tetragonal V14MoIr (P4/mmm)
functional: r²SCAN
calculated band gap with SOC: 0.00 eV

monoclinic Y4FeAu (C2/c)
functional: r²SCAN
calculated band gap with SOC: 0.00 eV